Cd3Mg3Se5Te (space group P3m1, trigonal), P at the Se position (site 5 of 5), 1 in 20; MS0 (remark: doubtful: the moment doesn't fit the electron count, so bands are partly filled on this k-mesh); calculated max. energy gap near E_F 1.226 eV; calculated electronic gap between occupied and empty levels 0.000 eV
La3ZnN (space group R-3c), (11-20) surface, 3.5 Å film; DFT (PBEsol); electronic DOS in a window of about ±0.2 eV centered on the Fermi energy 0.995 states/eV per atom
(010)-oriented GaInNAs surface (space group Cm, monoclinic), 7.4 Å film; HSE12s; calculated VBM–CBM gap 0.55 eV
(100)-oriented HfSi2C3 surface (space group Imm2, orthorhombic), 8.0 Å film; DFT (PBEsol); specific surface energy 2.09 J m⁻²
FeLiCl4 (space group I-4, tetragonal); PET-OMat-S (machine-learned potential) (remark: doubtful: it relaxed to a cell whose proportions differ from the given one's by over 8%; without LO-TO splitting); highest phonon wavenumber at q = 0 (without LO–TO splitting) 356 cm⁻¹
HfBa2OS3 (space group Immm, orthorhombic), As at the S position (next to 1 Hf), 1 in 15; HSE06 hybrid DFT (remark: doubtful: it includes the strain energy of another functional's geometry); ΔE_sub 2.96 eV
Zr6NO (space group P-31c, trigonal), neutral vacant O site, 32-atom cell, from the pure elements; DFT (PBEsol); defect formation enthalpy ΔH_f 6.10 eV
Pt2Ni3Cu5 (space group P-6m2), Au substituting for Ni (site 2 of 2), 16.7% Au; DFT (PBEsol); electronic DOS in a window of about ±0.4 eV centered on the Fermi energy 0.914 states/eV per atom; maximum site-projected spin moment 0.217 Bohr magnetons
Ti4CoCu3 (space group P4mm); HSE06 hybrid DFT; electronic DOS in a window of about ±0.4 eV centered on the Fermi energy 0.525 states/eV per atom
2H-NiAgO2 (space group P63/mmc, hexagonal), neutral vacant Ni site, 32-atom cell; HSE06 hybrid DFT; total spin magnetic moment of the cell 4 Bohr magnetons
Cs3RbKNaAs2 (space group P3m1); DFT (PBEsol); excess enthalpy over a mechanical mixture of P-6m2 Rb4KNaAs2 and P-6m2 Cs4KNaAs2 3.051 meV/atom
In2Al5GeSb6 (space group P1), far pair; r2SCAN meta-GGA; calculated electronic gap between occupied and empty levels 0.000 eV
Au3Na2KC6 (space group C2/m, monoclinic); SOGGA; polycrystalline transverse sound velocity 2.052 km/s; Θ_D (elastic) 252.5 K
Mo2SSe2Te (space group Cm, monoclinic), Sb at the Te position (site 2 of 2), 1 in 4; DFT-LDA (remark: doubtful: it includes the strain energy of another functional's geometry); ΔE_sub 1.11 eV
PbFAt (space group P4/nmm, tetragonal), freestanding sheet, 1 layer; HSE06 hybrid DFT; EA 3.97 eV
Ga3In5P4As4 (space group R3m, rhombohedral), neutral vacant P site (site 1 of 4), 48-atom cell; r2SCAN meta-GGA; calculated electronic gap between occupied and empty levels 0.000 eV
Ga2TeSe (space group P-6m2); rev-vdW-DF2; length of lattice vector a 3.961 Å
N5S5Cl (space group C2/c, monoclinic), P at the N position (site 1 of 3), 1 in 20; DFT-LDA (remark: doubtful: it includes the strain energy of another functional's geometry); ΔE_sub 0.39 eV
Hg4Ag4Pd (space group I4/mmm); DFT (PBEsol); electronic DOS in a window of about ±0.4 eV centered on the Fermi energy 0.297 states/eV per atom; excess enthalpy over a mechanical mixture of I4/mmm Hg4Ag5 and I4/mmm Hg4Pd5 -10.06 meV/atom
RuNi6Zn (space group P4/mmm), neutral Ru vacancy, 32-atom cell, from the pure elements; WC (remark: doubtful: it includes the strain energy of another functional's geometry); defect formation enthalpy ΔH_f 1.39 eV
Al3PtY3Ge2 (space group P-62m, hexagonal); MACE-MPA-0 (machine-learned potential); E_form -0.91 eV atom⁻¹
In2Au2Pd3 (space group R-3m, rhombohedral), neutral vacant In site, 28-atom cell, from the pure elements; r2SCAN meta-GGA; defect formation enthalpy ΔH_f 1.81 eV
RuIr2Co2 (space group P-3m1); DFT (PBEsol); length of lattice vector a 2.647 Å; c 10.43 Å; mass per unit volume 15.82 g/cm^3; mean nearest-neighbor separation 2.528 Å; shortest nearest-neighbor distance 2.405 Å
Sr2Ga6Al7Si (space group Immm), close pair; HSE06 hybrid DFT; electronic DOS in a window of about ±0.4 eV centered on the Fermi energy 0.245 states/eV per atom